Simulation summary

At the r²SCAN level, AgCu2SbSe4 in I-42m shows a states at the Fermi level of 0.049 per eV per atom. According to r²SCAN+rVV10, Y8Ge3Te4Se in R-3m has a states at the Fermi level of 0.26 per eV per atom. According to r²SCAN, Mn₆GaGe in No. 187 has a states at the Fermi level of 0.63 per eV per atom. According to r²SCAN, Sr₂MgPd₄Al₃ in No. 115 has a states at the Fermi level of 0.44 per eV per atom. At the r²SCAN level, CsCu4Se3 in P4/mmm shows a states at the Fermi level of 0.46 per eV per atom. At the r²SCAN level, La₅Sn₂Sb in No. 140 shows a states at the Fermi level of 0.68 per eV per atom. According to r²SCAN, Rh₃Zn₂Sn in No. 164 has a states at the Fermi level of 0.23 per eV per atom. According to r²SCAN, Y2MnAl3 in P63/mmc has a states at the Fermi level of 0.58 per eV per atom. At the r²SCAN level, V₂CoGa in No. 123 shows a states at the Fermi level of 0.81 per eV per atom. According to r²SCAN, ScMnPt₂ in No. 47 has a states at the Fermi level of 0.33 per eV per atom. At the r²SCAN level, LaMnAl₄ in No. 51 shows a states at the Fermi level of 0.28 per eV per atom. According to r²SCAN, HfZr₃Rh₂ in No. 99 has a states at the Fermi level of 0.70 per eV per atom. According to r²SCAN, MgRhIrSi in No. 216 has a states at the Fermi level of 0.33 per eV per atom. According to r²SCAN, NaYbP₂S₆ in No. 2 has a states at the Fermi level of 0.53 per eV per atom. At the r²SCAN level, Y₂AgAu₆ in No. 12 shows a states at the Fermi level of 0.44 per eV per atom. At the r²SCAN level, Ti3C2 in Fddd shows a states at the Fermi level of 0.33 per eV per atom. At the r²SCAN level, CaCuAl₆ in No. 123 shows a states at the Fermi level of 0.18 per eV per atom. At the r²SCAN+rVV10 level, Ca₃Pd₂Sb₄ in No. 12 shows a states at the Fermi level of 0.42 per eV per atom. According to r²SCAN+U, Mn2HfTaO8 in Cmmm has a states at the Fermi level of 0.15 per eV per atom. At the r²SCAN level, Cu₄Au₂Ga in No. 65 shows a states at the Fermi level of 0.35 per eV per atom. At the r²SCAN+rVV10 level, Ba6Sb2I3Cl in C2/m shows a states at the Fermi level of 0.39 per eV per atom. At the r²SCAN level, NbGaAl in No. 63 shows a states at the Fermi level of 0.32 per eV per atom. According to r²SCAN, YMgFe in No. 63 has a states at the Fermi level of 0.61 per eV per atom. According to r²SCAN, GdNiAl in No. 189 has a states at the Fermi level of 0.62 per eV per atom.